First-principles data

## Y2PtSe4 (space group P21/c)
r²SCAN+rVV10 results
volumetric mass density: 6.64 g/cc
decomposition energy (negative if stable): 208 meV/atom
cohesive energy: 5.13 eV/atom

## CoBTe$_{3}$ (space group P$\bar{3}$)
r²SCAN+rVV10 results
volumetric mass density: 6.53 g/cc
decomposition energy (negative if stable): 202 meV/atom
cohesive energy: 3.68 eV/atom
D(E$_{F}$): 0.26 per eV per atom

## Co$_{4}$Rh (space group I4/m), (121)-oriented surface
r2SCAN results
γ$_{surf}$: 2.2 J m-2

## HgGaTe$_{2}$Cl (space group Cm)
HSE06 results
computed direct gap E$_{g}$^dir: 2.02 eV
computed band gap including spin-orbit coupling: 1.80 eV

## Tl4SiO4 (space group P213)
HSE06, on r²SCAN's cells results
rate of change of the HSE06 band gap with pressure: -71 meV per GPa
HSE06 band gap volume deformation potential: 0.89 eV

## LiHfPtGa (space group F-43m)
r2SCAN results
atomic volume: 15 A^3/atom

## NaAgSn2F10·2H2O (space group P1)
r2SCAN results
formation energy per atom: -2.1 eV/atom

## SO2 (space group Aea2)
r²SCAN+U+rVV10 results
net magnetic moment μ: 0.0 μB/atom

## Ti$_{2}$V$_{3}$S$_{6}$ (space group R$\bar{3}$)
r2SCAN results
formation energy per atom: -1.4 eV/atom

## Cr12O17 (space group C2)
r²SCAN+U results
net magnetic moment μ: 0.0 μB/atom

## YReNSeF$_{2}$ (space group Immm)
r²SCAN+rVV10 results
net magnetic moment μ: 0.0 μB/atom

## LiSiPS (space group Pca2$_{1}$)
r2SCAN results
incompressibility: 52 GPa